{"formula": "diamond cubic Si", "sg": "Fd-3m", "case": "Ru in an interstitial position, charge -1, spin 1/2, about D2d symmetry, nucleus: Ru with 10 Si at 2.44 to 2.73 Å, part of the defect and with the most spin", "xc": "r2SCAN on HSE06 geometries", "remark": "transition-metal guests' couplings missed their lab check; the orbital term is left out, and may be large", "isotropic ¹⁰¹Ru hyperfine coupling a [MHz]": 67.3, "axial ¹⁰¹Ru hyperfine coupling b (A∥ = a + 2b) [MHz]": 12.3}
{"formula": "m-HfO2", "case": "Ru-on-Hf substitution, charge -3, spin 1/2, about C1 symmetry, nucleus: Ru with 4 O at 2.02 to 2.13 Å and 1 Hf at 2.67 Å, part of the defect and with the most spin", "xc": "HSE06", "remark": "transition-metal guests' couplings missed their lab check; this charge is never the stable one; the orbital term is left out, and may be large", "isotropic ¹⁰¹Ru hyperfine coupling a [MHz]": -159, "axial ¹⁰¹Ru hyperfine coupling b (A∥ = a + 2b) [MHz]": -24.2}